Calculated properties

Compound & Symmetry & Case & Theory & Remark & Result \\
\hline
Y$_{4}$SiGeS$_{2}$ & I$\bar{4}$m2, #119 & As at the Ge position ($\mathrm{As_{Ge}}$), substitution level 1/4 & PET-MAD-S 1.6 (machine-learned potential) & - & substitution energy -1.69 eV \\
NaO$_{3}$ & Imm2, #44 & (0 1 0) facet, film 13.5 angstroms in thickness & vdW-DF & - & calculated band gap 0.00 eV \\
Cs$_{2}$NaErF$_{6}$ & I4/mmm, #139 & Rb at the Cs position ($\mathrm{Rb_{Cs}}$), substitution level 1/6 & PBEsol & not the ground state & largest spin moment on one atom 2.896 μB \\
In$_{7}$GaTe$_{8}$ & C2, #5 & Sn at the In position ($\mathrm{Sn_{In}}$) (site 5 of 5), substitution level 1/14 & LDA & - & calculated widest gap near the Fermi level 0.224 eV; calculated gap between filled and empty levels 0.000 eV \\